{"formula": "K2Pa2Se6U", "sg": "C2/m, no. 12", "xc": "r2SCAN+rVV10", "product of resistivity and electron mean free path along the least favourable axis [×10⁻¹⁶ Ω m²]": 514, "degree of spin polarization of the current [%]": 100}
{"formula": "Sm5Tl3", "sg": "I4/mcm, no. 140", "xc": "r²SCAN", "total ms (with SOC, excl. 4f) [μB per formula unit]": 0.93}
{"formula": "LaCm3O4Cl4", "sg": "Amm2, no. 38", "xc": "r²SCAN", "hole effective mass along a [m_e]": 3.5, "hole eff. mass (b direction) [m_e]": 18}
{"formula": "LiSrAlSb2", "sg": "P3m1", "xc": "r2SCAN+rVV10 shifted to the HSE06 gap", "calculated optical absorption onset relative to Eg [eV]": 0.44, "threshold energy for direct absorption of 10 per micrometer [eV]": 2.19, "direct optical absorption coefficient α at λ = 589 nm [per μm]": 5.0, "ideal solar cell efficiency for a 0.5 μm thick absorber with direct absorption only [%]": 9.2}
{"formula": "Cl5IRb6", "sg": "C2/m, no. 12", "xc": "r2SCAN+rVV10", "m*_DOS (electrons) [m_e]": 0.41, "300 K effective density of conduction-band states NC [cm^-3]": 6.7e+18, "energy difference between the first and second conduction bands [eV]": 1.71, "mh* [m_e]": 15, "mdh* [m_e]": 11, "NV (300 K) [cm^-3]": 9.3e+20}
{"formula": "TaNbNi", "sg": "Ima2", "xc": "r²SCAN", "average volume per atom [Å³/atom]": 16}
{"formula": "BNi3Y", "sg": "Imma, no. 74", "xc": "r²SCAN", "reflectivity for light of wavelength 450 nm [%]": 49, "reflectivity for light of wavelength 550 nm [%]": 59, "reflectivity for light of wavelength 633 nm [%]": 63, "reflectivity for light of wavelength 650 nm [%]": 63}
{"formula": "Cl6Pb2Pd", "sg": "P2_1/c, no. 14", "xc": "r2SCAN+rVV10 shifted to the HSE06 gap", "refractive index for 589 nm light polarised at an angle of 22° to the a-axis": 2.24, "index of refraction for b-polarized light (589 nm)": 2.29, "589 nm refractive index for polarization 21° off the c-axis": 2.34}
{"formula": "Ag2K2NpSe4", "sg": "C2/m, no. 12", "xc": "r2SCAN+rVV10", "maximum spin moment within an atomic sphere [μB]": 3.11}
{"formula": "Br9Cs3MgPb2", "sg": "P-3m1, no. 164", "xc": "r2SCAN+rVV10", "calculated band gap Eg [eV]": 3.1}
{"formula": "AlCoNb", "sg": "Amm2, no. 38", "xc": "r²SCAN", "average Bader volume of Nb [Å³]": 15.7, "average Bader volume of Co [Å³]": 17.3, "average Bader volume of Al [Å³]": 9.1}
{"formula": "CoPTa4", "sg": "P4/mcc, no. 124", "xc": "r²SCAN", "remark": "metallic, and in good metals electrons carry most of the heat", "κe (Wiedemann–Franz, 300 K) [W/mK]": 6.8, "ratio of bulk modulus to shear modulus": 1.87, "compressional wave velocity [km s⁻¹]": 5.27, "transverse wave speed cT [km s⁻¹]": 2.95, "average sound speed v_avg [km s⁻¹]": 3.28, "Debye temp. [K]": 392, "κ_min [W/mK]": 1.0}